formula  space group  system  functional  electron work function [eV]
BiPdS  P213, #198  (210) face  RPBE  4.45
ThRuSi3  I4mm  (110) surface  r²SCAN  4.11
Mn5Co6Ga  Immm, #71  (101) face  r²SCAN  4.20
CaY5Ag6  Cmmm, #65  (132) face  r²SCAN  3.24
NiCuAl  P-3m1, #164  (01-12) face, non-spin-polarized  r²SCAN  4.82
MoSiB  Cmcm  (130) surface  r²SCAN  4.70
NiAs-type ZrTe  P63/mmc, #194  (10-11) face  r²SCAN  3.46
LiSb2Te4  R-3m, #166  (0001) face  r2SCAN+D4  5.08